DFT results

With HSE06 on r2SCAN geometries, we obtain for the pure edge threading dislocation with b = 1/3⟨11-20⟩ in AlN (aluminum nitride) [P6₃mc] (Burgers vector 1/3⟨11-20⟩, line along [0001], glide plane (1-100), core structure: open 10 ring, dipole array with cores 18 Å apart) (remark: not checked against measurements) a line energy of the dislocation, sum of core energy and elastic strain energy of 2.800 eV/Å.
Calculations on an antiparallel-stacked heterobilayer of ZrS₂ atop GaSe with the stacking sequence AbbA AcB (stacking listed bottom to top, anions in uppercase, layers strained to a common in-plane lattice constant) with optB86b-vdW (remark: not checked against measurements; sensitive to the choice of valence shells) yield a total energy minus that of the AbbA BaC structure of 58.41 meV per unit cell and an interlayer spacing d (between the facing atomic planes) of 3.631 angstrom.
With ωB97X-D3(BJ), we obtain for gaseous GaH2Et (name: ethyldihydridogallium) a Ga partial atomic charge (Hirshfeld) of 0.43 e, a Hirshfeld net atomic charge of each hydrogen atom bonded only to the central gallium atom of -0.14 e and a sum of Hirshfeld atomic charges over the CH2CH3 ligand of -0.16 e.
With r2SCAN + transition-state theory with r2SCAN vibrations, we obtain for the Ni vacancy on Ni-terminated δ-Ni2Si(100) (most stable bulk-truncated termination) (remark: this method missed its lab check on pure metals' adatoms) a log10 of the [010]-direction defect diffusion coefficient in cm²/s at 300 °C of -11.2, a lg(δD) for surface mass transport parallel to [010], δD in cm³/s, T = 100 °C, stoichiometric crystal of -27.1, a lg(δD) for surface mass transport parallel to [010], δD in cm³/s, T = 300 °C, stoichiometric crystal of -21.2 and a lg(δD) for surface mass transport parallel to [010], δD in cm³/s, T = 400 °C, stoichiometric crystal of -19.6.
Calculations on the point defect Bᵢ in trigonal tellurium with r2SCAN+rVV10 yield a boron Bader net charge at a total defect charge of +1 of -0.06 e, a boron Bader net charge at a total defect charge of 0 of -0.06 e and a boron Bader net charge at a total defect charge of -1 of -0.07 e.
With r2SCAN+rVV10, we obtain for monoclinic Hf₀.₇₅Zr₀.₂₅O₂ (P21/c) with uncompensated O vacancies on 4.69% of O sites (relaxed lattice parameters and positions (zero stress), one Hf₂₄Zr₈O₆₁ SQS, no configurational averaging) a CN_eff(Hf) of 6.6, a mean Hf bond length of 2.126 angstrom, a CN_eff(Zr) of 5.8, a mean Zr bond length of 2.130 angstrom, a CN_eff(O) of 3.4 and a mean O bond length of 2.128 angstrom.
Calculations on a C atom (in C12H30HfN3; bonded to 2 H, N and C; one of 6 alike) of the adsorbed product of the step N-H* + Hf(NEt2)4 → N-Hf(NEt2)3* + HNEt2 on β-Si3N4(0001) with 6.0 NH2 and 6.0 NH per nm² (coverage 0.67 per nm²) with r2SCAN on r2SCAN+rVV10 geometries (remark: the product may have lower forms) yield a C Bader charge (ground state) of 0.41 e, a Bader charge on core-ionised C, counting the hole's positive charge of -0.71 e, a ΔN_Bader of the adsorbate (core-hole state minus ground state, overestimates charge transfer) of 0.10 and an initial-state ΔBE(C 1s) range across like atoms (max − min) of 0.42 eV.
Calculations on ZrBeSi [P63/mmc] (r2SCAN structure) with HSE06 + Boltzmann transport with a constant relaxation time (remark: the same calculation in r2SCAN missed its lab check on Hall coefficients for a constant mean free path) yield an initial slope dρ_H/dB of the ordinary Hall resistivity for B ∥ a at 295 K (negative if electron-like) of -20.1 ×10⁻¹⁰ m³/C, a low-field ordinary Hall coefficient RH at 295 K for B ∥ c of -53.6 ×10⁻¹⁰ m³/C and a directional mean of the ordinary Hall coefficient for ωcτ ≪ 1 at 295 K (RH < 0 for electrons) of -31.3 ×10⁻¹⁰ m³/C.
With HSE06-D3(BJ)//r2SCAN+rVV10 with a ωB97M-V cluster correction, we obtain for the etch step (*Ge)(*Si)(*SiCl)SiCl + HCl(g) → (*Ge)(*SiCl)SiCl2 + *SiH (HCl breaking the Si-Si back bond; Ge in place of one of the site's Si neighbours) on Si(100)-(2×1):Cl with one Cl per dimer atom (lateral cell size: 1.18 nm²) (remark: not checked against measurements) a ΔE_ads prior to reaction (< 0 when bound) of -0.15 eV and a ΔE (separated reactants → product) of 0.06 eV.
Calculations on tetragonal (P42/nmc) Hf0.5Zr0.5O2 with Al on 6.25% of the cation sites and compensating vacancies on 1.56% of the O sites (clamped to the polar phase's (111) plane at +3% biaxial strain, in its own lowest orientation, one quasi-random Hf15Zr15Al2O63 cell) with DFT (PBEsol) (remark: the same calculation in r2SCAN+rVV10 missed its lab check; the tetragonal cell is distorted, and is tetragonal only on average) yield an energy with respect to the monoclinic-phase film of 22.1 meV per formula unit.
With ωB97M-V without VV10//ωB97X-D3(BJ), we obtain for gaseous SnH2Me2 (name: dihydridodimethyltin) a permanent dipole moment of 0.73 D.
With HSE06 hybrid DFT, we obtain for interstitial Al in Si2ON2 [Cmc21] (with the pure elements as reservoirs) (remark: a lower state may be missing; not checked against measurements) a defect formation energy E^f for a mid-gap Fermi level of 3.93 eV, a ground-state defect charge for EF − EV = Eg/2 of 1 e, a ΔEf(q = +3) with the Fermi energy at the VBM of -3.90 eV, a ΔEf(q = +2) with the Fermi energy at the VBM of -1.83 eV, a ΔEf(q = +1) with the Fermi energy at the VBM of 0.63 eV and a ΔEf(q = -2) with the Fermi energy at the VBM of 14.43 eV.